Calculated properties

HSE06 ΔSCF on r2SCAN+rVV10 geometries gives a surface N atom (bonded to 3 Si, and to Si of the adsorbate; 0.1 Å below the adsorbate-free surface's top heavy atom) beside intact adsorbed SiH(NMe2)3 on clean β-Si₃N₄(0001) surface (0.67 nm⁻² coverage) (remark: its lab check passed, but had no case like this; the surface is metastable, as it has a lower form; at best metastable, as a reacted form is lower) a BE(N 1s) relative to E_vac of the surface prior to adsorption (single-line experimental calibration) of 403.49 eV and a nitrogen 1s core-electron binding energy shift (ΔCEBE) from the same level in the substrate of 0.83 eV. HSE06 ΔSCF on r2SCAN+rVV10 geometries predicts that an N atom (bonded to 2 H and C, and to Hf of the surface) of intact adsorbed tBuNH2 on amorphous HfO2 with 6.7 OH per nm² (coverage 0.84 per nm²) (remark: its lab check passed, but had no case like this; one small patch, and a learned potential made the glass) has a BE(N 1s) relative to E_vac of the surface prior to adsorption (single-line experimental calibration) of 404.26 eV. HSE06 ΔSCF on r2SCAN+rVV10 geometries gives an N atom (in F2HN, which has no bond to the surface; bonded to H and 2 F; donating an H bond to F) of reacted NF3 (split into F2HN (with H from the slab, with no bond to the surface) and F (on Si)) on Si(110) surface with each outermost Si atom capped by one H atom (0.80 nm⁻² coverage) (remark: other products may be lower; less sure, as electrons probably drifted into a level that the hole pulls down; a charge-transfer final state, so the main line may lie higher) a BE(N 1s) relative to E_vac of the surface prior to adsorption (single-line experimental calibration) of 408.70 eV.